First-principles data

Crystal	System	Theory	Remark	Result
a-InGaZnO4 model prepared by cooling at 3 K/ps	O atom (neighbours Zn at 1.94 Å (which has 4 O), Zn at 2.03 Å (4 O), Zn at 2.11 Å (4 O), In at 2.13 Å (6 O); 3.46 Å from the defect) at an O vacancy (charge +2; the missing O was bonded to 2 In and 2 Zn; nearest metals Zn at 2.1 Å, In at 2.2 Å, In at 2.3 Å, Zn at 2.5 Å and Ga at 2.7 Å), broadened by 1 eV, energy scale aligned to the experimental peak of ZnO	LAK with a full core hole on r2SCAN geometries	not checked against measurements; a learned potential made the glass; includes a lasting rearrangement of the glass	O K-edge σ_abs at peak 1 of 3 1.07 Mb; maximum cross-section σ_max of O K-edge absorption peak 2 of 3 0.87 Mb; O K-edge XAS peak height (absolute cross section, 3rd of 3 peaks) 0.41 Mb
amorphous Ga-Zn oxide (Ga:Zn = 5:1)	O atom (neighbours Ga at 1.84 Å (which has 4 O), Ga at 1.88 Å (5 O), Ga at 1.93 Å (5 O)), defect-free, quenched sample 8, 1 eV broadening, energy scale calibrated to ZnO's measured peak	LAK with a full core hole on r2SCAN geometries	not checked against measurements; a learned potential made the glass	O K-edge σ_abs at peak 1 of 2 1.08 Mb; maximum cross-section σ_max of O K-edge absorption peak 2 of 2 0.88 Mb